Simulation summary

Calculations on a free-standing (001) slab of polar orthorhombic (Pca21) HfO$_{2}$ with 6 cation layers (polar axis c, at -3% biaxial strain, with 1 × (OH⁻ added on the positive face and H⁺ added on the negative face) per 25 Å² cell) with r²SCAN+rVV10 (remark: not checked against measurements) yield an effective coordination number in cation layer 1 (counted from the polarization's positive face) of 5.6, an effective coordination number in cation layer 2 (counted from the polarization's positive face) of 6.8, an effective coordination number in cation layer 3 (counted from the polarization's positive face) of 6.8, an effective coordination number in cation layer 4 (counted from the polarization's positive face) of 6.8, an effective coordination number in cation layer 5 (counted from the polarization's positive face) of 6.7 and an effective coordination number in cation layer 6 (counted from the polarization's positive face) of 5.8. With r²SCAN+rVV10, we obtain for a freestanding ZrO$_{2}$ membrane with (111) faces and 2 cation layers, derived from the cubic Fm-3m polymorph (bare, held to its symmetry) (remark: not checked against measurements; keeps its phase only while its symmetry is held) an effective coordination number in cation layer 1 (counted from the surface, mean of both faces) of 6.9. With r²SCAN+rVV10, we obtain for a freestanding (111)-oriented monoclinic Hf$_{0.5}$Zr$_{0.5}$O$_{2}$ (P21/c) thin film with a thickness of 5 cation layers (Hf and Zr in alternate planes, with 3 H2O taken up on each face per 49 Å² cell) (remark: not checked against measurements; sensitive to the arrangement of H) an effective coordination number in cation layer 1 (counted from the face with the higher vacuum level) of 6.5, an effective coordination number in cation layer 2 (counted from the face with the higher vacuum level) of 6.7, an effective coordination number in cation layer 3 (counted from the face with the higher vacuum level) of 6.7, an effective coordination number in cation layer 4 (counted from the face with the higher vacuum level) of 6.7 and an effective coordination number in cation layer 5 (counted from the face with the higher vacuum level) of 6.5.